Computed values

Crystal & Symmetry & Theory & Remark & Minimum nearest-neighbour distance for Pb [angstrom] \\
\hline
PbSn & P2/c & DFT (PBEsol) & - & 3.098 \\
Hf1 O6 Pb2 Sn1 & R3m & DFT (PBE) & doubtful & 2.484 \\